Calculated properties

| Crystal | Symmetry | System | Theory | Remark | CBM effective mass [m₀] |
|---|---|---|---|---|---|
| C4H24Cl2N8NiO8Se4 | P-1 | constrained to the C4H24Cl2N8NiO8S4 lattice | r2SCAN+rVV10 | doubtful | 2.01 |
| PdSiSe3 | C2/m | under uniaxial strain of +2% in the [100] direction | r2SCAN+rVV10 | - | 0.39 |
| C5FeO5 | C2/c | - | mBEEF | - | 3.73 |
| BiGaSO6 | P312 | - | r²SCAN | - | 0.70 |
| C5H4N2O3S2 | P-1 | - | r²SCAN | - | 2.33 |
| Li2CN2 | I4/mmm | - | TPSS | - | 0.77 |
| As2S3 | P2_1/m | constrained to the Sb2S3 lattice | r2SCAN+D3(BJ) | - | 0.15 |
| Rb2K2MgBi2 | R-3m | on the lattice of Rb2K2CdBi2 | GGA-PBEsol | doubtful: the gap is so narrow that the bands may be inverted | 0.14 |